formula & symmetry & system & theory & remark & result \\
\hline
monoclinic ZrO$_{2}$ & P2$_{1}$/c, No. 14 & Ru interstitial ($\mathrm{Ru_{i}}$), Δμ$_{i}$ = 0 for all elements, relative to the elemental phases & hybrid DFT (HSE06) & a lower state may be missing; a hybrid suits this metal reservoir poorly; not checked against measurements & formation energy in the 0 charge state with the Fermi level at the valence band maximum 4.29 eV; formation energy in the -2 charge state with the Fermi level at the valence band maximum 13.61 eV \\
N2O adsorbed on Ru(0001) & - & - & detailed balance with unit sticking on rev-vdW-DF2 & this method missed its lab check on binding energies; some starts fell apart, so it may be short-lived & base-10 logarithm of the desorption rate constant in s⁻¹ at 200 °C 3.3; base-10 logarithm of the desorption rate constant in s⁻¹ at 300 °C 5.6; base-10 logarithm of the desorption rate constant in s⁻¹ at 400 °C 7.3 \\